r2SCAN+U+rVV10 predicts that CrSn2O6 (space group P21/c) (remark: the magnetic order is undecided) has a largest site-resolved magnetic moment of 2.04 μB, a volume magnetization μ0M of 0.23 T, an absolute spin polarisation at the Fermi level of 100 % and a min(E_non-FM) − EFM of 0.0 meV per magnetic atom.
PBEsol+DMFT at 600 K, paramagnetic gives zinc-blende manganese mononitride (double counting: following, bands: pbesol, kelvin: 600) a paramagnetic DMFT band gap of 0.0 eV, a DMFT quasiparticle mass enhancement m*/mb of 2.35, an electronic specific heat coefficient γ per formula unit from dynamical mean-field theory of 7.9 mJ/(mol K²), a largest PM-state long-lived site magnetic moment along one axis calculated with DMFT of 1.06 μB and a maximum instantaneous local moment along a single axis (DMFT) of 2.21 μB.
r2SCAN meta-GGA gives monoclinic BaZr3O4N2 (space group C2/m) a calculated density of 4.70 g/cm3, a formation energy with respect to competing phases of 185 meV per atom and a cohesive energy (E_coh) of 6.82 eV atom⁻¹.
r2SCAN+U predicts that CuO (space group P42/mmc) (remark: with a gain too small to trust) has a spin rotation per unit length along the spiral propagation direction of 503 ° per nm, a pitch length of the magnetic spiral of 7 Å and a deviation from collinearity of the nearest mutually rotated spins in the spin spiral of 86 degrees.